DFT results

| crystal | space group | system | functional | remark | result |
|---|---|---|---|---|---|
| TaNbAs2 | Imm2 | Zr substituting for Nb, 20% Zr | DFT-PBEsol | - | calculated gap between filled and empty levels 0.000 eV |
| scheelite ZrGeO4 (001) | - | 5.3 Å thick layer | DFT-PBE | - | electron affinity 3.89 eV |
| Sn3PtS2Se6 | - | free-standing 2D crystal | DFT-r2SCAN | doubtful | ionization potential 6.23 eV |
| Ba-Al compound BaAl2 | Fd-3m | neutral Va_{Ba} defect, aluminum-rich, 24 atoms/cell | DFT (LDA) | doubtful: it includes the strain energy of another functional's geometry | defect formation energy 1.59 eV |
| phenacite-type Ge3N4 (0001) | - | 7.8 Å thick layer | DFT-r2SCAN | - | electron affinity 5.17 eV |
| β-Li2SO4 (100) | P21/c | 8.1 Å thick layer | SevenNet-0 (machine-learned potential) | - | surface energy 0.28 J/m² |
| NaCl-type YSb (001) | - | 12.2 Å thick layer | revPBE | doubtful: it includes the strain energy of another functional's geometry | surface energy 0.47 J/m² |
| Co4SiGe3 (010) | Cm | 5.5 Å thick layer | DFT-PBE | - | work function 4.54 eV |